{"compound": "Cs3Li3P2", "space_group": "R-3m", "method": "GW (G0W0 from PBEsol)", "computed smallest direct gap [eV]": 2.581}